crystal, system, method, remark, result
amorphous In-Ga-Zn oxide (In:Ga:Zn = 10:1:1), "O atom (bonded to 2 In and 1 Zn; 3.71 Å from the defect) at an O vacancy (charge +2; the missing O was bonded to 4 In; nearest metals In at 2.0 Å, In at 2.2 Å, In at 2.3 Å, In at 2.3 Å and Ga at 3.4 Å)", r2SCAN, such values missed their lab check; a learned potential made the glass, quadrupole coupling C_Q of ¹⁷O 6.03 MHz; field-gradient asymmetry η 0.55
amorphous indium gallium oxide with an atomic In:Ga ratio of 1:1, "O atom (bonded to 2 In and 2 Ga at 1.86 to 2.48 Å), quenched sample no. 5, free of defects", LAK on r²SCAN geometries, such values missed their lab check; a learned potential made the glass, quadrupole coupling C_Q of ¹⁷O -3.04 MHz
amorphous indium gallium zinc oxide with an atomic ratio of In:Ga:Zn = 2:3:1, "O atom (of a hydroxyl; neighbours Zn at 1.99 Å (which has 5 O), In at 2.12 Å (5 O); H at 0.984 Å; 0.98 Å from the defect) at interstitial H (charge -1; as a hydroxyl; nearest metals Zn at 2.4 Å, Ga at 2.6 Å, In at 2.7 Å, In at 2.8 Å and Ga at 3.0 Å)", LAK on r²SCAN geometries, "such values missed their lab check; a learned potential made the glass; it may ionize in a larger cell; metals trap two of the electrons, and in HSE06 such forms are almost never as stable as charge +1", quadrupole coupling C_Q of ¹⁷O -5.31 MHz; field-gradient asymmetry η 0.45
amorphous In-Ga-Zn oxide (In:Ga:Zn = 1:4:1), "O atom (bonded to 1 In, 1 Ga and 1 Zn at 1.81 to 2.17 Å), defect-free, quenched sample 5", r²SCAN with semicore states, such values missed their lab check; a learned potential made the glass, quadrupole coupling C_Q of ¹⁷O -3.73 MHz
amorphous In-Ga oxide (In:Ga = 1:2), "O atom (bonded to 2 In and 1 Ga; 3.02 Å from the defect) at an O vacancy holding one H (charge -1; as H on metal; the missing O was bonded to 3 Ga; nearest metals Ga at 2.0 Å, Ga at 2.0 Å, Ga at 2.6 Å, In at 3.2 Å and Ga at 3.3 Å)", HSE06 on r²SCAN geometries, "such values missed their lab check; a learned potential made the glass; metals trap two of the electrons, and in HSE06 such forms are almost never as stable as charge +1", quadrupole coupling C_Q of ¹⁷O 5.60 MHz
amorphous In-Ga-Zn oxide (In:Ga:Zn = 3:1:2), "O atom (bonded to 1 In and 3 Zn; 3.48 Å from the defect) at an O vacancy with one H 3.3 Å away (charge -1; as H on metal; the missing O was bonded to 3 In and 1 Zn; the metals nearest to the vacant site are In at 1.7 Å, In at 2.1 Å, In at 2.5 Å, In at 2.7 Å and Zn at 3.7 Å)", r2SCAN, "such values missed their lab check; a learned potential made the glass; it may ionize in a larger cell; metals trap two of the electrons, and in HSE06 such forms are almost never as stable as charge +1", quadrupole coupling C_Q of ¹⁷O 2.44 MHz; field-gradient asymmetry η 0.18
amorphous indium gallium zinc oxide with an atomic ratio of In:Ga:Zn = 2:1:3, "O atom (bonded to 2 In, 1 Ga and 1 Zn; 3.66 Å from the defect) at interstitial H (charge -1; as H on metal; nearest metals Zn at 1.7 Å, Zn at 1.9 Å, Zn at 2.5 Å, Zn at 2.8 Å and Zn at 3.1 Å)", HSE06 on r²SCAN geometries, such values missed their lab check; a learned potential made the glass; usually not the lowest form at this charge; includes a lasting rearrangement of the glass, quadrupole coupling C_Q of ¹⁷O -1.69 MHz
amorphous indium gallium zinc oxide with an atomic ratio of In:Ga:Zn = 5:1:3, "O atom (neighbours In at 2.08 Å (which has 5 O), In at 2.09 Å (5 O), Zn at 2.13 Å (3 O), In at 2.45 Å (6 O); 3.12 Å from the defect) at an O vacancy holding two H (charge 0; as two H on metals; the missing O was bonded to 2 In and 2 Zn; nearest metals In at 2.1 Å, Zn at 2.3 Å, In at 2.4 Å, Zn at 2.6 Å and Zn at 3.7 Å)", LAK on r²SCAN geometries, such values missed their lab check; a learned potential made the glass, quadrupole coupling C_Q of ¹⁷O 3.07 MHz; field-gradient asymmetry η 0.27
amorphous indium zinc oxide with an atomic In:Zn ratio of 5:1, "O atom (bonded to 4 In; 3.42 Å from the defect) at an O vacancy with one H 3.7 Å away (charge -1; as H on metal; the missing O was bonded to 3 In; the metals nearest to the vacant site are In at 1.9 Å, In at 2.0 Å, In at 2.4 Å, In at 2.7 Å and Zn at 4.0 Å)", r2SCAN, "such values missed their lab check; a learned potential made the glass; the structure isn't a minimum in HSE06; it may ionize in a larger cell; metals trap two of the electrons, and in HSE06 such forms are almost never as stable as charge +1", quadrupole coupling C_Q of ¹⁷O 1.23 MHz; field-gradient asymmetry η 0.89
amorphous indium zinc oxide with an atomic In:Zn ratio of 2:1, "O atom (bonded to 2 In and 2 Zn at 1.97 to 2.11 Å), quenched sample no. 7, free of defects", r²SCAN with semicore states, "such values missed their lab check; a learned potential made the glass; the sign means little, as η is near 1", quadrupole coupling C_Q of ¹⁷O -1.57 MHz
amorphous Ga2O3, "O atom (bonded to 3 Ga at 1.87 to 1.91 Å), defect-free, quenched sample 8", LAK on r²SCAN geometries, such values missed their lab check; a learned potential made the glass, quadrupole coupling C_Q of ¹⁷O 5.87 MHz
amorphous gallium zinc oxide with an atomic Ga:Zn ratio of 2:1, "O atom (bonded to 2 Ga and 1 Zn; 3.77 Å from the defect) at interstitial H (charge -1; as a hydroxyl; nearest metals Zn at 2.3 Å, Ga at 2.4 Å, Ga at 2.5 Å, Zn at 2.6 Å and Ga at 3.3 Å)", r2SCAN, such values missed their lab check; a learned potential made the glass; it may ionize in a larger cell; metals trap two of the electrons, quadrupole coupling C_Q of ¹⁷O 5.00 MHz; field-gradient asymmetry η 0.55
amorphous indium gallium oxide with an atomic In:Ga ratio of 1:5, "O atom (bonded to 1 In and 2 Ga; 3.04 Å from the defect) at interstitial H (charge +1; as a hydroxyl; nearest metals Ga at 2.4 Å, Ga at 2.5 Å, Ga at 2.7 Å, Ga at 2.7 Å and In at 3.5 Å)", HSE06 on r²SCAN geometries, such values missed their lab check; a learned potential made the glass; includes a lasting rearrangement of the glass, quadrupole coupling C_Q of ¹⁷O 4.69 MHz
amorphous In-Ga oxide (In:Ga = 3:1), "O atom (bonded to 4 In; 3.60 Å from the defect) at an O vacancy holding one H (charge -1; as H on metal; the missing O was bonded to 3 In and 1 Ga; nearest metals Ga at 1.7 Å, In at 1.9 Å, In at 2.4 Å, In at 2.5 Å and In at 3.6 Å)", HSE06 on r²SCAN geometries, "such values missed their lab check; a learned potential made the glass; it may ionize in a larger cell; metals trap two of the electrons, and in HSE06 such forms are almost never as stable as charge +1", quadrupole coupling C_Q of ¹⁷O 1.71 MHz
amorphous Ga-Zn oxide (Ga:Zn = 1:1), "O atom (bonded to 1 Ga and 3 Zn at 1.83 to 2.09 Å), defect-free, quenched sample 6", r²SCAN with semicore states, such values missed their lab check; a learned potential made the glass, quadrupole coupling C_Q of ¹⁷O -3.36 MHz
amorphous In-Ga-Zn oxide (In:Ga:Zn = 1:3:2), "O atom (bonded to 1 In and 2 Zn; 3.24 Å from the defect) at interstitial H (charge -1; as H on metal; nearest metals Ga at 1.8 Å, In at 1.9 Å, Ga at 3.1 Å, Ga at 3.3 Å and Ga at 3.3 Å)", HSE06 on r²SCAN geometries, such values missed their lab check; a learned potential made the glass; usually not the lowest form at this charge; includes a lasting rearrangement of the glass, quadrupole coupling C_Q of ¹⁷O 5.61 MHz
amorphous indium gallium zinc oxide with an atomic ratio of In:Ga:Zn = 1:2:1, "O atom (bonded to 2 Ga and 1 Zn; 3.34 Å from the defect) at an O vacancy (charge 0; the missing O was bonded to 1 In, 1 Ga and 1 Zn; nearest metals Ga at 1.6 Å, Zn at 1.8 Å, In at 2.5 Å, Zn at 3.2 Å and Ga at 3.3 Å)", LAK on r²SCAN geometries, such values missed their lab check; a learned potential made the glass, quadrupole coupling C_Q of ¹⁷O 4.26 MHz
amorphous In-Ga-Zn oxide (In:Ga:Zn = 1:3:6), "O atom (bonded to 4 Zn; 3.57 Å from the defect) at an O vacancy (charge 0; the missing O was bonded to 1 Ga and 3 Zn; nearest metals Zn at 1.7 Å, Zn at 1.7 Å, Zn at 1.9 Å, Ga at 2.1 Å and Ga at 3.3 Å)", HSE06 on r²SCAN geometries, such values missed their lab check; a learned potential made the glass, quadrupole coupling C_Q of ¹⁷O -1.43 MHz
amorphous In-Ga-Zn oxide (In:Ga:Zn = 4:1:1), "O atom (bonded to 1 In, 1 Ga and 1 Zn; to 2 In, 1 Ga and 1 Zn without the defect; 2.71 Å from the defect) at interstitial H (charge -1; as a hydroxyl; nearest metals Ga at 2.5 Å, Ga at 2.5 Å, In at 2.6 Å, In at 2.7 Å and In at 2.8 Å)", HSE06 on r²SCAN geometries, "such values missed their lab check; a learned potential made the glass; the structure isn't a minimum in HSE06; metals trap two of the electrons, and in HSE06 such forms are almost never as stable as charge +1", quadrupole coupling C_Q of ¹⁷O 3.78 MHz
amorphous indium gallium zinc oxide with an atomic ratio of In:Ga:Zn = 2:1:2, "O atom (bonded to 1 In, 1 Ga and 1 Zn; 3.83 Å from the defect) at an O vacancy holding one H (charge +1; as H on metal; the missing O was bonded to 1 In and 3 Zn; nearest metals Zn at 1.9 Å, Zn at 2.3 Å, Zn at 2.5 Å, In at 2.8 Å and Zn at 3.8 Å)", r2SCAN, such values missed their lab check; a learned potential made the glass, quadrupole coupling C_Q of ¹⁷O 4.39 MHz; field-gradient asymmetry η 0.44
amorphous In-Ga-Zn oxide (In:Ga:Zn = 1:1:2), "O atom (bonded to 1 Ga and 2 Zn; to 1 Ga and 3 Zn without the defect; 1.65 Å from the defect) at interstitial H (charge +1; as a hydroxyl; nearest metals Zn at 2.4 Å, Zn at 2.6 Å, Zn at 2.8 Å, Ga at 2.9 Å and In at 3.0 Å)", r2SCAN, "such values missed their lab check; a learned potential made the glass; includes a lasting rearrangement of the glass; the sign means little, as η is near 1", quadrupole coupling C_Q of ¹⁷O 2.92 MHz; field-gradient asymmetry η 0.99
non-crystalline In2O3, "O atom (of a hydroxyl; neighbours In at 2.22 Å (which has 6 O), In at 2.25 Å (6 O), In at 2.27 Å (6 O); H at 0.985 Å; 0.98 Å from the defect) at interstitial H (charge +1; as a hydroxyl; nearest metals In at 2.4 Å, In at 2.7 Å, In at 2.8 Å, In at 2.9 Å and In at 3.7 Å)", HSE06 on r²SCAN geometries, such values missed their lab check; a learned potential made the glass, quadrupole coupling C_Q of ¹⁷O -4.44 MHz; field-gradient asymmetry η 0.28
amorphous indium gallium oxide with an atomic In:Ga ratio of 2:1, "O atom (bonded to 4 In; 2.91 Å from the defect) at interstitial H (charge -1; as H on metal; nearest metals In at 1.8 Å, In at 2.3 Å, Ga at 2.5 Å, In at 3.2 Å and Ga at 3.5 Å)", LAK on r²SCAN geometries, such values missed their lab check; a learned potential made the glass; usually not the lowest form at this charge, quadrupole coupling C_Q of ¹⁷O -1.13 MHz
amorphous indium zinc oxide with an atomic In:Zn ratio of 1:2, "O atom (bonded to 2 In and 2 Zn at 1.97 to 2.25 Å) (the lower in coupling of 2 such), quenched sample no. 4, free of defects", r²SCAN with semicore states, such values missed their lab check; a learned potential made the glass, quadrupole coupling C_Q of ¹⁷O -3.25 MHz